Calculated properties

PBEsol on HSE06 geometries run on bixbyite In2O3 [Ia-3], interstitial N, charge +2, spin 1/2, about C1 symmetry, nucleus: In with 6 O at 2.09 to 2.27 Å, 2.6 Å from the atom with the most spin (remark: the isotropic part lacks core polarization) finished: ¹¹⁵In isotropic hyperfine constant = 130 MHz, ¹¹⁵In anisotropic HF coupling A_aniso (A∥ = A_iso + 2A_aniso) = 4.12 MHz